DFT results

a short-circuited Pt(111)/wurtzite Al0.67Sc0.33N(0001)/Pt(111) capacitor (film 8 cation layers thick, zigzag-chain ordering of the rarer cation, fcc Pt coherently strained to the film, abrupt monodomain model, top electrode's interface-facing metal layer fully substituted by Ti, P pointing away from the bottom interface) was studied in RPBE on r²SCAN+rVV10 geometries (remark: not checked against measurements; an electrode reconstructed), where its modification-induced shift of the top electron barrier height relative to the unmodified interface equals -1.27 eV.
Within r²SCAN+rVV10, a short-circuited capacitor of tetragonal P4mm PbZr0.5Ti0.5O3(001) with O-terminated IrO2(101) electrodes (11 cation planes thick, ending in (Zr,Ti)O2, ordered alloy, rutile IrO2 strained to fit the film, abrupt single-domain model) (remark: not checked against measurements) is found to have a mean out-of-plane polar shift between the cation and anion sublattices in the bulk of 0.42 Å.
Within ωB97M-V/C-PCM//B3LYP-D4 with no outer waters, the aqueous equilibrium [Hf(OH)4(H2O)2] + C6H5NO2 ⇌ [Hf(C6H4NO2)(OH)3(H2O)2] + H2O (ligand, in any protonation state: picolinate) (remark: not checked against measurements, and ωB97M-V/SMD's mean absolute error on binding constants is 9.3 log units) is found to have a logarithm of the equilibrium constant (log_10 K) at 25 °C of 8.6.
Within rev-vdW-DF2, the reaction NiCp(NO)* → Ni(NO)* + (Cp)* on Ni-terminated δ-Ni2Si(100) (axes b < a < c) precovered with 5.7 CH3 per nm² (in-plane cell area 1.05 nm²) (remark: this method missed its lab check on clean surfaces' barriers; the layer rearranges into a higher form than its reference, and a lower one may exist; the clean surface was searched harder than the layer; it binds differently on the clean surface) is found to have a change in transition-state energy from the clean surface, with both energies relative to the gas of 1.90 eV.
Within r²SCAN, an O atom (neighbours Ga at 1.88 Å (which has 3 O), Ga at 1.96 Å (5 O), Ga at 2.13 Å (6 O), In at 2.30 Å (6 O); 3.51 Å from the defect) at an O vacancy holding one H (charge 0; as H on metal; the missing O was bonded to 1 In and 2 Ga; nearest metals Ga at 1.8 Å, Ga at 1.9 Å, In at 2.5 Å, In at 3.3 Å and Ga at 3.4 Å) in amorphous In-Ga oxide (In:Ga = 1:2) (remark: a learned potential made the glass; this form is never the stable one in HSE06) is found to have a N_s↑ − N_s↓ in the atom's PAW sphere of 0.006 electrons and a p-orbital spin population in the atom's PAW sphere of 0.047 electrons.
Within RPBE//rev-vdW-DF2, the reaction HCHO* → CH2* + O* on Rh(111) precovered with 3.0 PF3 per nm² (1.01 nm² cell) (remark: not checked against measurements) is found to have a Δ_rE for separately adsorbed species of -0.12 eV.
a layer of atomic H on the Pt(111) surface (H coverage of 10.6 atoms/nm²) was studied in RPBE on rescaled rev-vdW-DF2 geometries (remark: the same calculation in rev-vdW-DF2 missed its lab check on pure metals), where its ΔE_ads per H atom referenced to ½ H2(g), exothermic negative equals -0.30 eV.
Within r²SCAN on HSE06 geometries, B on Ga's site next to F on N's site in wurtzite GaN (space group P63mc) (charge +1, spin 1/2, about C1 symmetry, nucleus: N with 4 Ga at 1.93 to 1.96 Å, 1.96 Å from the atom with the most spin) (remark: this charge is never the stable one) is found to have a C_Q(¹⁴N) of 0.44 MHz and a net unpaired spin inside the atomic Voronoi polyhedron of 0.075 electrons.
A C atom (bonded to 3 H and C; one of 2 alike) of intact adsorbed AlMe2(OiPr) on bare monoclinic ZrO2(-111) (coverage 0.75 per nm²) was studied in HSE06 ΔSCF on r²SCAN+rVV10 geometries (remark: its lab check passed, but had no case like this), where its binding energy E_b of the carbon 1s level with respect to the vacuum level of the surface without adsorbates (calibrated to one measured line) equals 289.77 eV.
Within r²SCAN on r²SCAN+rVV10 geometries, an Al atom (in C2H6AlCl; bonded to 2 C and Cl, and to F of the surface) of reacted AlMe2Cl (turned into C2H6AlClF (with F from the slab, on Si)) on Si(111), with one F on each top Si atom (coverage 0.87 per nm²) (remark: an idealized termination; other products may be lower) is found to have an initial-state Bader charge of Al (no core hole) of 2.32 e, a Bader charge on core-ionised Al, counting the hole's positive charge of 2.44 e and a screening electrons gained by the adsorbate with the core hole (Bader count, which overstates charge transfer) of 0.19.
Within r²SCAN-D4/SMD//B3LYP-D4, hydrolysis of the Ge–O bond of Ge(OH)3-OSiH3 (a cluster model of SiGe oxide) in aqueous solution (associative mechanism, in pure water, 6 extra water molecules treated explicitly) (remark: this method missed its lab check) is found to have a ΔG(separated reactants → product complex) at 25 °C of 11.1 kJ mol⁻¹.
Sn migration by the vacancy mechanism in HfN (space group Fm-3m) (on N's site, paired with a vacancy of N, rich limits set by the pure elements or spontaneous vacancies, ignoring other compounds) was studied in optB86b-vdW on r²SCAN geometries (remark: the same calculation in r2SCAN missed its lab check; diffusion in real samples may be far faster), where its E_a for diffusion, equilibrium c_v, Hf-rich equals 2.83 eV and its E_a for diffusion, equilibrium c_v, N-rich equals 4.49 eV.
the surface reaction Si3H8* → SiH3SiHSiH3* + H* over NiSi(111) (Ni/Si termination) at an iPr-amd coverage of 1.3 per nm² (1.54 nm² cell, iPr-amd: N,N'-diisopropylacetamidinate) was studied in harmonic transition-state theory on rev-vdW-DF2 (remark: this method missed its lab check on clean surfaces' barriers; a lower path, on which other bonds change too, may exist), where its log10 of the reactive sticking probability at 300 °C, assuming no blocking by the layer equals -4.5.
Within r²SCAN on HSE06 geometries, Mg on Si's site next to interstitial O in beta-Si3N4 (space group P63/m) (charge -1, spin 1/2, about Cs symmetry, nucleus: Si with 4 N at 1.72 to 1.75 Å, 2.76 Å from the atom with the most spin) is found to have a net unpaired spin inside the atomic Voronoi polyhedron of 0.000 electrons.
An O atom (bonded to 2 Al at 1.74 to 1.79 Å with an angle of 116°; 3.2 Å from the defect's centre; 3.1 Å into the amorphous Al2O3 from the interface at the Si face (0001) of 4H-SiC) at an O vacancy (charge 0; 2.9 Å into the amorphous Al2O3 from the interface at the Si face (0001) of 4H-SiC) in a stack of Al2O3 film on (0001)-oriented 4H-SiC was studied in HSE06 ΔSCF (remark: atoms' shifts narrowly missed their lab check; one small model of the interface), where its XPS binding-energy shift of O 1s from the same atom's defect-free value equals -0.06 eV.
Within ωB97M-V/SMD//B3LYP-D4, water-induced Si–H bond rupture in SiH(GeH3)(OH)–H, a cluster model for SiGe, in aqueous solution (in pure water, 3 extra waters treated explicitly, direct reaction without adduct formation, not the most favorable pathway found) (remark: this method missed its lab check) is found to have a Gibbs free energy barrier at 25 °C (largest rise from the reactants or any preceding minimum) of 109.9 kJ mol⁻¹.
An O atom (bonded to 1 Ga and 2 Zn; to 1 In, 1 Ga and 2 Zn without the defect; 2.59 Å from the defect) at interstitial H (charge -1; as a hydroxyl; nearest metals In at 2.6 Å, In at 2.6 Å, Zn at 2.8 Å, In at 2.9 Å and Zn at 3.1 Å) in non-crystalline In–Ga–Zn oxide with [In]:[Ga]:[Zn] = 2:1:2 was studied in r²SCAN (remark: such values missed their lab check; a learned potential made the glass; it may ionize in a larger cell; metals trap two of the electrons, and in HSE06 such forms are almost never as stable as charge +1), where its ¹⁷O NMR quadrupolar coupling parameter C_Q equals -3.21 MHz and its EFG tensor asymmetry equals 0.74.
Ga impurity in MoP (space group #187) (chemical potentials bounded by the elemental phases or spontaneous vacancy formation, competing compounds not considered) was studied in RPBE on r²SCAN geometries (remark: not checked against measurements), where its activation energy for interstitial diffusion at equilibrium under Mo-rich conditions, referenced to the most stable site equals 6.03 eV and its activation energy for interstitial diffusion at equilibrium under P-rich conditions, referenced to the most stable site equals 4.77 eV.
Within r²SCAN + a Boltzmann size-effect model, GaPtSc (space group #62) (J ∥ [010] on (101), single crystal, Fuchs-Sondheimer-type diffuse surfaces with p = 0) (remark: not checked against measurements; its bulk resistivity comes from a calculation that missed its lab check) is found to have a square-wire resistivity at 295 K and 5 nm linewidth of 51.8 μΩ cm, a square-wire resistivity at 295 K and 10 nm linewidth of 39.2 μΩ cm and a square-wire resistivity at 295 K and 20 nm linewidth of 33.1 μΩ cm.
Within rev-vdW-DF2//r²SCAN+rVV10, the reaction WF4* → WF3* + F* (further dissociation; following WF6 → WF5* + F* and then WF5* → WF4* + F*; the grafted W is bonded to four W of the surface) on clean tungsten (110) surface (A = 1.13 nm² per surface cell) (remark: not checked against measurements) is found to have an E_act of 0.68 eV and a reverse barrier of 0.84 eV.
Within RPBE ΔSCF on r²SCAN+rVV10 geometries, an N atom (in C2H6N; bonded to 2 C, and to 2 Ru of the surface) of the adsorbed product of the step Ta(NMe2)5 → Ta(NMe2)4* + NMe2* on pristine ruthenium (0001) substrate (adsorbed at a surface density of 0.99 × 10¹⁴ per cm²) (remark: not checked against measurements; the product may have lower forms) is found to have a core-level N 1s binding-energy shift (relative to N bonded to 2 C and Ta in gaseous Ta(NMe2)5, a mean over 5 such atoms, after adding the adsorbate-free surface's work function) of 0.66 eV.
Within ωB97M-V/C-PCM//B3LYP-D4, the aqueous cleavage of the Ge-Si bond of Ge(OH)2-Si on an edge of a ten-atom cage cut from silicon and capped with H, as on a (100) face, with Si elsewhere (a cluster model of SiGe) by HF (3 additional explicit H₂O, etchant at 1 mol L⁻¹, associative reaction path) (remark: this method missed its lab check; ωB97M-V's barriers for Ge and SiGe are far above those from measured etch rates) is found to have a Gibbs free energy barrier at 25 °C (largest rise from the reactants or any preceding minimum) of 133.9 kJ mol⁻¹ and a per-bond log10 TST rate (rate in s⁻¹) for 1 M etchant at T = 25 °C of -10.7.
the SiH(OH)-Si + H2SO5 reaction (aqueous Si-Si oxidation, Si(100) modeled as an edge of the H-terminated Si10 cage) (3 extra explicit water molecules, etchant 1 M with components pre-complexed, non-lowest alternative, concerted one-step oxidation) was studied in LC-ωPBE-D3(BJ)/SMD//B3LYP-D4 (remark: this method missed its lab check), where its Gibbs free energy barrier at 25 °C (largest rise from the reactants or any preceding minimum) equals 120.9 kJ mol⁻¹.
an added Ir atom in a-Ga2O3 (q = -1, E_F = E_g/2 above the VBM, average of the lowest-energy sites of all cells) was studied in r²SCAN (remark: not checked against measurements; a learned potential made the glass; charge or spin leaves the guest in some cells), where its solution energy referenced to bulk Ir equals 4.11 eV and its dissolution energy with respect to a free Ir atom equals -3.00 eV.
Within HSE06-D3(BJ)//r²SCAN+rVV10, the reaction O-SiH(NMe2)2* + H2O → O-SiH(NMe2)(OH)* + HNMe2 (co-reactant's ligand exchange; following O-H* + SiH(NMe2)3 → O-SiH(NMe2)2* + HNMe2; the grafted Si is bonded to one O of the surface) on hydroxylated monoclinic HfO2(-111), with 2.3 terminal OH and 2.3 bridging OH per nm² (in-plane supercell area of 1.31 nm²) (remark: not checked against measurements) is found to have an adsorption energy E_ads of the reactant (negative = exothermic) of -1.30 eV and an E_rxn (non-interacting reactants to non-interacting products) of -1.10 eV.
The removal of one surface atom as PBr3(g) on initially bare InP(110), after adsorbing 16.3 Br per nm² (1.47 nm² cell) was studied in HSE06//r²SCAN+rVV10 (remark: not checked against measurements; a lower structure may exist; a rebuilt layer, which a real surface needn't reach; an upper bound), where its minimum removal energy over the sites sampled, any ligands coming from the surface equals -0.63 eV.
Within LDA on PBEsol geometries, randomly placed Zr atoms on Mo sites in Mo (space group Im-3m) (3.0 per 100 lattice sites) is found to have a density of states at the Fermi level of 0.54 states/(eV atom).
A C atom (in CO; bonded to O, and to 3 Pd of the surface) of the adsorbed product of the step CoCp(CO)2 → Co(C5H5)(CO)* + CO* on pristine palladium (111) substrate (adsorbed at a surface density of 0.95 × 10¹⁴ per cm²) was studied in r²SCAN on r²SCAN+rVV10 geometries (remark: may be in another magnetic state; the product may have lower forms), where its initial-state Bader charge of C (no core hole) equals 0.87 e, its Bader charge on core-ionised C, counting the hole's positive charge equals 0.15 e and its screening electrons gained by the adsorbate with the core hole (Bader count, which overstates charge transfer) equals 1.17.
A defect pair of substitutional B on the Al site and a N interstitial (B_Al–N_i) in wurtzite AlN (charge 0, spin 1/2, about Cs symmetry, nucleus: B with 4 N at 1.51 to 1.64 Å, part of the defect, 1.51 Å from the atom with the most spin) was studied in HSE (remark: in a test radical the isotropic part was over 25% off the all-electron value), where its a_iso(¹¹B) equals -18.4 MHz and its dipolar hyperfine coupling T of ¹¹B (A∥ = a_iso + 2T) equals 2.51 MHz.
Within r²SCAN+rVV10, the reaction ZnEt2 → ZnEt* + Et* (dissociative adsorption) on monolayer h-BN (1.35 nm² cell) is found to have a product bond length r(Zn–N) for the newly formed bond of 2.00 Å and a product bond length r(C–B) for the newly formed bond of 1.67 Å.
Within r²SCAN+rVV10, a gain peak (mostly the O-H stretch of hydrogen-bonded OH bonded to Si; the higher in wavenumber of 2 such) in the infrared difference spectrum (after less before, reacting groups only, field normal to the surface, 20 cm-1 line width) of the step O-SiMe3* + Sn(NMe2)4 → O-Sn(NMe2)3* + SiMe3(NMe2) (earlier: SiMe3(NMe2) binds at O-H and loses NMe2 as HNMe2) on α-cristobalite SiO2(101) with 4.9 single silanols per nm² (1.6 nm² cell) (remark: such values missed their lab check in r2SCAN+rVV10; the product may have lower forms) is found to have a harmonic vibrational wavenumber ν̃ of 3216 cm^-1.
Within r²SCAN, a defect pair of substitutional C on the O site and substitutional Zn on the Ga site (C_O–Zn_Ga) in monoclinic Ga2O3 (+3 charge state, on the oxygen site coordinated by 3 Ga at 1.84 to 1.94 Å and the gallium site coordinated by 4 O at 1.84 to 1.87 Å) (remark: such values missed their lab check) is found to have an initial-state O 1s core-level binding energy shift relative to the pristine crystal for an atom 1.7 Å from the defect center of 2.25 eV, an initial-state O 1s core-level binding energy shift relative to the pristine crystal for an atom 1.8 Å from the defect center of 2.87 eV, an initial-state O 1s core-level binding energy shift relative to the pristine crystal for an atom 2.5 Å from the defect center of 0.34 eV, an initial-state O 1s core-level binding energy shift relative to the pristine crystal for an atom 2.9 Å from the defect center of 3.24 eV, an initial-state O 1s core-level binding energy shift relative to the pristine crystal for an atom 3.0 Å from the defect center of 1.19 eV and an initial-state O 1s core-level binding energy shift relative to the pristine crystal for an atom 3.3 Å from the defect center of 1.03 eV.